Computed values

harmonic transition-state theory on optB88-vdW//rev-vdW-DF2 gives the dissociation of adsorbed CHNH into adsorbed HCN and H on the N/Ti-terminated TiN(100) surface (remark: the same calculation in rev-vdW-DF2 missed its lab check on barriers) a lg(k$_{fwd}$/s⁻¹) at 200 °C of -2.2, a lg(k$_{fwd}$/s⁻¹) at 300 °C of 0.6, a lg(k$_{fwd}$/s⁻¹) at 400 °C of 2.5 and a log10 of the backward rate constant in site⁻¹ s⁻¹ at 300 °C and unit coverages of 6.5.
ωB97X-D3(BJ) predicts that the reactant complex of the gas-phase reaction Mo(CO)5 + cyclo[NHSiH2NHSiH2] → MoH(cyclo[NSiH2NHSiH2])(CO)5 (singlet; second reactant: a molecular model of a silazane ring of two Si; surface modeled: silicon nitride) has a d(H–N) for the bond broken by the reaction of 1.01 Å, a MBO of the H–N bond that breaks in the reaction of 0.92, a molybdenum–hydrogen distance for the bond that the reaction forms of 2.82 Å, a Mayer bond order for the molybdenum–hydrogen bond established in the course of the reaction of 0.03, a molybdenum–nitrogen distance for the bond that the reaction forms of 2.37 Å and a Mayer bond order for the molybdenum–nitrogen bond established in the course of the reaction of 0.27.
PBE0-D3(BJ)//ωB97X-D3(BJ) gives the gas-phase dissociative ionization e⁻ + RuMe → Ru + CH3⁺ + 2 e⁻ (remark: not checked against measurements; an atom's spin-orbit lowering may be too small) a reaction threshold energy from thermochemistry at 0 K of 12.22 eV.
LAK on r2SCAN geometries predicts that an O atom (neighbours Ga at 1.81 Å (which has 4 O), Zn at 1.86 Å (3 O), In at 2.44 Å (4 O); 3.69 Å from the defect) at an O vacancy holding one H (charge -1; as H on metal; the missing O was bonded to 2 In and 1 Ga; nearest metals Ga at 1.7 Å, In at 2.6 Å, Ga at 3.2 Å, Zn at 3.3 Å and In at 3.5 Å) in low-density a-InGaZnO$_{4}$ model with ρ = 4.75 g·cm⁻³ (remark: such values missed their lab check; a learned potential made the glass; it may ionize in a larger cell; metals trap two of the electrons, and in HSE06 such forms are almost never as stable as charge +1) has an oxygen-17 quadrupolar coupling C_Q of -5.99 MHz and an electric field gradient asymmetry parameter of 0.47.
binary-encounter-Bethe (BEB) theory on Hartree-Fock orbitals with an ωB97M-V threshold gives gaseous MoO2Cl(NEtMe) (name: chloro(ethylmethylamido)dioxomolybdenum) (remark: not checked against measurements; Hartree-Fock's electronic state may differ from DFT's) a maximum total electron-impact ionization cross section of 18.3 Å² and an electron energy at the ionization cross section maximum of 84 eV.
r2SCAN+rVV10 predicts that interstitial B in rhombohedral Bi2Te3 in R-3m has a Bader charge of the B atom in charge state +3 of 0.07 e and a Bader charge of the B atom in charge state +1 of -0.09 e.
LAK + Boltzmann transport with a constant mean free path gives Co1 Hf2 P1 in P2$_{1}$/m (r²SCAN geometry, b < a < c setting) (remark: the same calculation in r2SCAN missed its lab check) an ordinary ⟨R$_{H}$⟩ (295 K, B → 0, orientation average) of 0.324 ×10⁻¹⁰ m³/C.
ωB97M-V//ωB97X-D3(BJ) predicts that the ZrOI⁻ + I dissociation channel of isolated ZrOI$_{2}$⁻ (remark: not checked against measurements; includes a large, rough spin-orbit shift; spin-contaminated) has a reaction energy for dissociation at 0 K of 4.27 eV.
PBEsol (partly with r2SCAN force constants) + T-matrix and Boltzmann transport predicts that interstitial Fe in bixbyite In2O3 in Ia-3 (charge +2, 4 unpaired electrons, no free-carrier scattering, 1e20 defects/cm³) (remark: the same calculation in r2SCAN missed its lab check on dopants that give free carriers; the defect's scattering is probably a little low; leaves out scattering by the defect's spin or reorientation; may not be converged in the phonon mesh; rough, as an atom is too loosely held to be harmonic) has a k$_{L}$ (T = 300 K, boundary scattering length 20 nm) of 2.90 W/m-K, a k$_{L}$ (T = 300 K, boundary scattering length 100 nm) of 4.07 W/m-K and a k$_{L}$ (T = 300 K, boundary scattering length 1000 nm) of 5.81 W/m-K.
HSE06 gives an Ir interstitial defect (Ir$_{i}$) in α-quartz silica in P3$_{2}$21 (total magnetization (μB): 1 for q = 0, 0 for q = -1) an E(0/−) - E$_{VBM}$ of 5.18 eV and an E$_{CBM}$ - E(0/−) of 2.64 eV.
HSE06 predicts that Ag on Si's site in diamond cubic Si in Fd-3m (charge -1, spin 1, about C3v symmetry, nucleus: Si with 4 Si at 2.36 Å, 5.94 Å from the atom with the most spin, mean of 6 alike) (remark: the ground state is unsure) has a ∫(ρ↑ − ρ↓) dV over the atom's Voronoi cell of 0.033 electrons, a PAW-sphere s spin population of the atom of 0.003 electrons, a p-projected spin magnetization within the atom's PAW sphere of 0.013 electrons and a d-projected spin magnetization within the atom's PAW sphere of 0.001 electrons.
ωB97M-V//ωB97X-D3(BJ) gives gaseous MoSF2 (name: difluorosulfidomolybdenum) a S 3p character of the added electron's orbital in the geometry-optimised anion of 54 %, a Mo 4d character of the added electron's orbital in the geometry-optimised anion of 40 % and a r.m.s. radius of the attached electron's orbital in the geometry-optimised anion of 1.8 Å.
DD-RSH-CAM gives a Na-on-Si substitution (Na$_{Si}$) in Ge1 Si3 in P-4m2 (ordered alloy, 2g site coordinated by 2 Si and 2 Ge, mean distance 2.38 Å) (remark: this method missed its lab check) a highest stable defect charge state of 1 e and a minimum stable charge q$_{min}$ of -1 e.
HSE06 ΔSCF on r2SCAN geometries gives an O atom (neighbours Ga at 1.83 Å (which has 4 O), Zn at 2.11 Å (5 O), In at 2.18 Å (5 O), In at 2.32 Å (5 O); 3.04 Å from the defect) at an O vacancy holding one H (charge -1; as H on metal; the missing O was bonded to 2 In and 1 Zn; nearest metals In at 1.7 Å, In at 2.1 Å, Zn at 2.1 Å, In at 3.4 Å and In at 3.5 Å) in amorphous multicomponent oxide with In, Ga and Zn cations in a mole ratio of 4:2:3 (remark: not checked against measurements; a learned potential made the glass; metals trap two of the electrons, and in HSE06 such forms are almost never as stable as charge +1; without the cell's charged background, about 0.2 eV higher per unit of positive charge) an oxygen 1s core-level binding energy minus its mean value in the film without defects of -0.23 eV.
ωB97X-D3(BJ) predicts that gaseous YHEt2⁺ (doublet, rearranged, cation of: diethylhydridoyttrium) has a zero point energy (ZPE) of 3.538 eV.
DD-r2SCAN predicts that the vacancy-C pair (V$_{N}$–C$_{B}$) in boron nitride in F-43m (minimum-energy configuration at every charge state) (remark: the pair may not be bound; not checked against measurements) has a minimum eigenvalue of the elastic dipole tensor P(q = +2), electron chemical potential at the VBM (positive for a defect that expands the host) of -2.2 eV, an elastic dipole P$_{mid}$ (intermediate eigenvalue, positive for outward expansion of the crystal), charge +2, E$_{F}$ = VBM of 0.2 eV and an elastic dipole tensor, max. principal value (q = +2, E$_{F}$ at VBM, > 0 for expansion) of 0.2 eV.
PBEsol gives the band of the bend of GeH bonded to Ge and two Si (2 modes per cell) at the reacting site after the step Si-H* + HfCl4 → Si-HfCl3* + HCl on Si0.5Ge0.5(100)-(2×1), with one H on each dimer atom (1.2 nm² cell) (remark: not checked against measurements; one random arrangement of the alloy; the product may have lower forms) an infrared intensity per cell for polarization perpendicular to the surface of 0.3 km/mol.
HSE06 on r2SCAN geometries gives a Zn atom (bonded to 4 O; 3.79 Å from the defect) at an O vacancy (charge 0; the missing O was bonded to 1 In and 2 Ga; nearest metals In at 1.4 Å, Ga at 2.0 Å, Ga at 2.5 Å, Zn at 3.5 Å and Ga at 3.5 Å) in amorphous multicomponent oxide with In, Ga and Zn cations in a mole ratio of 2:3:1 (remark: such values missed their lab check; a learned potential made the glass) a ⁶⁷Zn NMR quadrupolar coupling parameter C_Q of 17.7 MHz.
LAK on r2SCAN geometries predicts that a Ga atom (bonded to 4 O; 3.81 Å from the defect) at interstitial H (charge +1; as a hydroxyl; nearest metals Zn at 2.3 Å, Zn at 2.4 Å, Zn at 2.4 Å, Zn at 2.6 Å and Zn at 2.7 Å) in amorphous multicomponent oxide with In, Ga and Zn cations in a mole ratio of 1:1:4 (remark: such values missed their lab check; a learned potential made the glass; includes a lasting rearrangement of the glass) has a quadrupole interaction constant C_Q of the ⁷¹Ga nucleus of -24.7 MHz.
LAK on r2SCAN geometries predicts that Lu-doped In$_{2}$O$_{3}$ (Ia-3, 9.5×10²⁰ cm⁻³, 3.12% of In sites substituted) (periodic neutral impurity centers of point group 2, first coordination shell of 6 O, pristine r2SCAN lattice vectors, non-SOC calculation) (remark: not checked against measurements; another form is close in energy, and other methods may prefer it) has a number of free carriers per dopant atom in the host bands of 0.00.
ωB97M-V/SMD//B3LYP-D4 gives the intermediate in the aqueous cleavage of the Si-O bond of Si(OH)2F-OSi(OH)3 (a cluster model of SiO2) by OH⁻ (6 further explicit waters, etchant at 1 mol/L, associative path; at this point: adduct) a Si–O(leaving group) Wiberg bond index of 0.57, an IAO charge on the central Si atom of 1.90 e and an IAO partial charge of the leaving oxygen atom of -1.04 e.
HSE06 gives the Mg-C pair (Mg$_{Hf}$–C$_{O}$) in polar orthorhombic hafnium oxide in Pca2$_{1}$ (minimum-energy configuration at every charge state) (remark: not checked against measurements) an E(2+/+) - E$_{VBM}$ of 3.57 eV, a pressure derivative of the (+2/+1) level position above the valence-band maximum of -17 meV/GPa and a pressure coefficient of the depth of the (+2/+1) charge transition level below the conduction band edge of 26 meV/GPa.
RPBE//rev-vdW-DF2 predicts that the surface reaction CH$_{2}$C(C)O_ads → CHC(C)O_ads + H_ads on single-crystal Mo(110) has an E$_{a}$ from the adsorbed reactant of 1.14 eV.
scalar-relativistic LDA gives an isolated pair of neutral F and Fe atoms (lowest electronic state found, head-on collision, by centre-of-mass energy) (remark: not checked against measurements) a r$_{min}$ at 1000 eV of 0.3908 Å and a r$_{min}$ at 3000 eV of 0.2451 Å.